First-principles data

We ran PBEsol on HSE06 geometries on a missing Zn atom adjacent to an Ag-on-Zn substitution (v_Zn–Ag_Zn) in zincite (ZnO) (charge -2, spin 1/2, about Cs symmetry, nucleus: Zn with 4 O at 1.89 to 1.99 Å, 3.19 Å from the atom with the most spin, mean of 2 alike) (remark: the isotropic part lacks core polarization) and found that its isotropic hyperfine coupling constant of ⁶⁷Zn is -6.70 MHz and its b(⁶⁷Zn) (hyperfine convention A∥ = a + 2b) is -1.09 MHz.